DFT results

r2SCAN+U predicts that V₂ZrMnO₈ (C2/m, monoclinic) has a minimum of the donor d character at the valence band edge and the acceptor d character at the conduction band edge of 52 %.